Calculated properties

Crystal & Symmetry & System & Theory & Remark & Net p spin on the atom (in its PAW sphere) [electrons] \\
\hline
monoclinic ZrO2 & P21/c & Ni on Zr's site, charge +1, spin 1/2, about C1 symmetry, nucleus: O with 1 Ni at 1.93 Å and 2 Zr at 2.42 to 2.47 Å, with the most spin & HSE06 hybrid DFT & a lower, rearranged state exists & 0.742 \\
HfZrO4 & Pc & La on Hf's site next to W on Hf's site, polar orthorhombic phase, Hf and Zr in alternate (001) planes, charge -2, spin 3/2, about C1 symmetry, nucleus: O with 2 Zr at 2.06 to 2.19 Å, 1 W at 2.16 Å and 1 La at 2.47 Å, 2.16 Å from the atom with the most spin & HSE06 hybrid DFT & - & 0.018 \\
wurtzite gallium nitride & - & Au at an interstitial site, charge 0, spin 1/2, about C1 symmetry, nucleus: N with 4 Ga at 1.90 to 1.96 Å, 1.9 Å from the atom with the most spin & HSE06 hybrid DFT & - & 0.044 \\
hexagonal lanthana & - & pair made of Al replacing La and Ge replacing La, charge 0, spin 1/2, about C1 symmetry, nucleus: O with 1 Ge at 1.80 Å and 3 La at 2.55 to 2.71 Å, 1.8 Å from the atom with the most spin, mean of 2 alike & HSE06 hybrid DFT & this charge is never the stable one & 0.084 \\